Calculated properties

Within SevenNet-l3i5 (machine-learned potential), NbCo2Al3 (P4/mmm) is found to have a lowest zone-center optical phonon frequency (negative if imaginary) of 117.1 cm⁻¹. IrPTe (P2$_{1}$/c) was studied in SevenNet-l3i5 (machine-learned potential), where its lowest zone-center optical phonon frequency (negative if imaginary) equals 66.22 cm⁻¹. LaPtPdAl2 (P4/nmm) was studied in GGA-PBEsol, where its lowest zone-center optical phonon frequency (negative if imaginary) equals 59.07 cm⁻¹. Within GGA-PBEsol, Ag2Al7 (P-31m) is found to have a lowest zone-center optical phonon frequency (negative if imaginary) of 74.65 cm⁻¹. Ag$_{2}$Mg$_{4}$Ca (P4$_{2}$/mnm) was studied in PET-OMAD-S (machine-learned potential), where its lowest zone-center optical phonon frequency (negative if imaginary) equals 49.51 cm⁻¹. Within SevenNet-0 (machine-learned potential), Cu$_{2}$MoTi$_{3}$ (P4/mmm) is found to have a lowest zone-center optical phonon frequency (negative if imaginary) of 54.17 cm⁻¹. Within MACE-MPA-0 (machine-learned potential), Al$_{2}$Ag$_{2}$Sr (I4/mmm) is found to have a lowest zone-center optical phonon frequency (negative if imaginary) of 75.16 cm⁻¹. Au$_{2}$RbPSe$_{4}$ (I222) was studied in GGA-PBEsol, where its lowest zone-center optical phonon frequency (negative if imaginary) equals 11.61 cm⁻¹. Within GGA-PBEsol, IrNb$_{4}$Ti$_{4}$ (I4/mmm) is found to have a lowest zone-center optical phonon frequency (negative if imaginary) of 80.41 cm⁻¹. Cu$_{2}$Pd$_{3}$ (P4/mmm) was studied in EAM (force field), where its lowest zone-center optical phonon frequency (negative if imaginary) equals 44.99 cm⁻¹. Within GGA-PBEsol, SrLi$_{2}$AsH (Cmcm) is found to have a lowest zone-center optical phonon frequency (negative if imaginary) of 61.44 cm⁻¹. Within PET-OMAD-S (machine-learned potential), Au$_{4}$Ca$_{3}$Ge$_{2}$ (C2/m) is found to have a lowest zone-center optical phonon frequency (negative if imaginary) of 39.20 cm⁻¹. La$_{4}$SrTe$_{5}$ (I4/mmm) was studied in GGA-PBEsol, where its lowest zone-center optical phonon frequency (negative if imaginary) equals 24.84 cm⁻¹. AlB$_{2}$P$_{2}$As (C2) was studied in GGA-PBEsol, where its lowest zone-center optical phonon frequency (negative if imaginary) equals 130.2 cm⁻¹. Nb10Mo (C2/m) was studied in GGA-PBEsol, where its lowest zone-center optical phonon frequency (negative if imaginary) equals 117.8 cm⁻¹. Zr3Rh2NiGa3 (P-62m) was studied in PET-OMat-S (machine-learned potential), where its lowest zone-center optical phonon frequency (negative if imaginary) equals 105.8 cm⁻¹. Mo$_{8}$W$_{2}$Ta (C2/m) was studied in PET-MAD-S 1.6 (machine-learned potential), where its lowest zone-center optical phonon frequency (negative if imaginary) equals 113.3 cm⁻¹. Within SevenNet-0 (machine-learned potential), ScInSe2 (R3m) is found to have a lowest zone-center optical phonon frequency (negative if imaginary) of 41.05 cm⁻¹. Pd8AuZn2 (C2/m) was studied in SevenNet-l3i5 (machine-learned potential), where its lowest zone-center optical phonon frequency (negative if imaginary) equals 68.27 cm⁻¹. Ca3Sc2HfAs6 (C2/m) was studied in MACE-MPA-0 (machine-learned potential), where its lowest zone-center optical phonon frequency (negative if imaginary) equals 81.18 cm⁻¹. CoRhHfSc (F-43m) was studied in MACE-MPA-0 (machine-learned potential), where its lowest zone-center optical phonon frequency (negative if imaginary) equals 126.9 cm⁻¹. Within GGA-PBEsol, InAuMgCa (C2/m) is found to have a lowest zone-center optical phonon frequency (negative if imaginary) of 58.72 cm⁻¹. Within GGA-PBEsol, Nb5In (P4/mmm) is found to have a lowest zone-center optical phonon frequency (negative if imaginary) of 88.54 cm⁻¹. Within GGA-PBEsol, BeNaP (P4/nmm) is found to have a lowest zone-center optical phonon frequency (negative if imaginary) of 155.1 cm⁻¹.